{"compound": "the reaction CH3N(CH2)CH3* → CH3N(CH2)CH2* + H* on Pt(111)", "method": "harmonic transition-state theory on optB88-vdW//rev-vdW-DF2", "remark": "the same calculation in rev-vdW-DF2 missed its lab check on barriers", "log10 of the forward rate constant in s⁻¹ (200 °C)": 8.4, "log10 of the forward rate constant in s⁻¹ (300 °C)": 9.5, "log10 of the forward rate constant in s⁻¹ (400 °C)": 10.3, "log10 of the backward rate constant in s⁻¹ (300 °C, per site at unit coverages)": 8.5}
{"compound": "C at the Σ9 (221)[1-10] symmetric tilt grain boundary in bcc Mo", "system": "one solute atom per 0.89 nm²", "method": "RPBE", "remark": "the same calculation in r2SCAN missed its lab check", "segregation energy from an interstitial site in bulk Mo (negative if bound) (most stable site) [eV]": -2.04}
{"compound": "the third transition state in the aqueous cleavage of the Si-C bond of Si(OH)3-C≡CH (a cluster model of a low-k film, as made or after a plasma) by HF2⁻", "system": "3 further explicit waters, etchant at 1 mol/L, associative path; at this point: 2 H transfers", "method": "B3LYP-D4/C-PCM", "Si-C distance (bond to the leaving group) [Å]": 3.733, "magnitude of the imaginary frequency [cm-1]": 239}
{"compound": "SiBr₃Cl adsorbed on Si-terminated t-MoSi₂(112)", "method": "rev-vdW-DF2", "remark": "this method missed its lab check on binding energies", "harmonic free energy of adsorption at 10 Pa (200 °C) [eV]": 0.78, "harmonic free energy of adsorption at 10 Pa (300 °C) [eV]": 1.04, "harmonic free energy of adsorption at 10 Pa (400 °C) [eV]": 1.29}
{"compound": "(111) face of bare copper", "system": "ordered monolayer of the thiol C2H6S (R-SH → RS* + ½ H2, R = ethyl), Γ = 5.21 molecules nm⁻², 2/cell", "method": "r²SCAN+rVV10 on rev-vdW-DF2 geometries", "remark": "not checked against measurements; without the metal adatoms that real thiolates bind", "reaction energy per molecule (from the uncoated surface and the gas, negative if favourable) [eV]": -1.40}
{"compound": "amorphous indium gallium oxide (In:Ga = 1:2) with self-trapped holes forming a peroxide defect of charge +2", "system": "within a few Å of a VBM O site, initial bond lengths: O–Ga 1.87 Å, O–In 2.02 and 2.05 Å", "method": "HSE", "remark": "a learned potential made the glass; not checked against measurements, and a related check on crystals missed; a single hole may be bound too weakly; one site in one model", "effective correlation energy U [eV]": -1.15}
{"compound": "gaseous CoO2", "system": "name: cobalt dioxide", "method": "ωB97X-D3(BJ)", "remark": "a ground state's spin is unsure", "zero-point energy [eV]": 0.101}
{"compound": "GaN", "system": "silicon substituting for nitrogen (Si_N), -1 charge state, 1 × 10²⁰ defects per cm³, excluding scattering by free carriers, isotropic average", "method": "r²SCAN + T-matrix and Boltzmann transport", "remark": "this method missed its lab check on dopants that give free carriers; the defect's scattering is probably a little low; the change in the bonds probably reaches beyond the atoms calculated", "lattice thermal conductivity at 300 K (with only the defect's force-constant change) [W/(m K)]": 134}
{"compound": "zincblende Si₀.₅Ge₀.₅", "system": "sulfur substituting for silicon (S_Si), atomically ordered alloy, net magnetization 1 μB/cell (q = +1), 0 μB/cell (q = 0)", "method": "HSE", "remark": "such values missed their lab check", "emission width at 0 K (electron capture at charge +1) [eV]": 0.06, "emission width at 0 K (hole capture at charge 0) [eV]": 0.06}
{"compound": "low-density a-InGaZnO₄ model with ρ = 5.53 g·cm⁻³", "system": "O atom (bonded to 1 Ga and 3 Zn; 3.13 Å from the defect) at interstitial H (charge -1; as a hydroxyl; nearest metals Ga at 2.2 Å, Zn at 2.4 Å, In at 2.7 Å, Ga at 2.8 Å and Zn at 2.9 Å)", "method": "r²SCAN", "remark": "such values missed their lab check; a learned potential made the glass; metals trap two of the electrons, and in HSE06 such forms are almost never as stable as charge +1; includes a lasting rearrangement of the glass; the sign means little, as η is near 1", "quadrupole coupling C_Q of ¹⁷O [MHz]": -2.69, "field-gradient asymmetry η": 0.96}
{"compound": "F-terminated Si(100)-(2×1), one F per dimer atom", "system": "etch step F(g) → F (on the site's own Ge), with the surface's Si-Si and Ge-F parted (the first reaction of F• near the Ge-Si back bond of (*Si)GeF3; once the site has reacted with 2 F2; Ge in place of the reacting Si atom), lateral cell area of 1.18 nm²", "method": "HSE06-D3(BJ)//r²SCAN+rVV10", "remark": "not checked against measurements", "reaction energy (from the separated reactants to the product) [eV]": -3.35}
{"compound": "O vacancy with added H near the amorphous SiO₂/amorphous InGaZnO₄ interface", "system": "1.6 Å into the a-SiO₂ from interface 1", "method": "HISS", "remark": "one site in one model; shallow levels aren't counted; the passivant doesn't stay bonded at the defect", "stable charge with the Fermi level at the VBM of amorphous InGaZnO4 [e]": 3, "stable charge with the Fermi level at the CBM of amorphous InGaZnO4 [e]": 1}
{"compound": "F_O in amorphous In-Ga-Zn-O (In:Ga:Zn = 2:3:1)", "system": "E_F at CBM, vs. ½F₂ and ½O₂, original O-site coordination: 1 Ga (1.83 Å) + 2 In (2.01, 2.33 Å)", "method": "r²SCAN", "remark": "a learned potential made the glass; not checked against measurements; one site in one model; the ion has left its site, so it's more like an interstitial near a neutral vacancy", "formation energy (charge -1) [eV]": -0.54}
{"compound": "amorphous indium gallium zinc oxide with an atomic ratio of In:Ga:Zn = 3:1:1", "system": "O atom (bonded to 3 In and 1 Ga; 3.31 Å from the defect) at interstitial H (charge -1; as a hydroxyl; nearest metals In at 2.7 Å, In at 2.7 Å, In at 2.9 Å, In at 3.0 Å and Ga at 3.0 Å)", "method": "LAK on r²SCAN geometries", "remark": "such values missed their lab check; a learned potential made the glass; metals trap two of the electrons, and in HSE06 such forms are almost never as stable as charge +1", "quadrupole coupling C_Q of ¹⁷O [MHz]": -1.30}
{"compound": "interstitial H near the interface of SiO2 on the polar faces of 4H-SiC", "system": "4.1 Å into the amorphous SiO2 from interface 2, the C face, (000-1), of 4H-SiC against SiO2, bonded to 1 O at charge +1, bonded to 1 Si at charge -1, Fermi level at the VBM of 4H-SiC, against H2 molecules", "method": "HSE", "remark": "one site in one model; not checked against measurements", "formation energy (charge +1) [eV]": -1.47, "formation energy (charge 0) [eV]": 2.34, "formation energy (charge -1) [eV]": 4.50}
{"compound": "gaseous ZnCl(OH)", "system": "name: chloro(hydroxo)zinc", "method": "ωB97M-V//ωB97X-D3(BJ)", "remark": "not checked against measurements", "vertical ionization energy [eV]": 11.33, "adiabatic ionization energy [eV]": 11.09, "adiabatic electron affinity [eV]": 0.67, "anion vertical detachment energy [eV]": 2.08}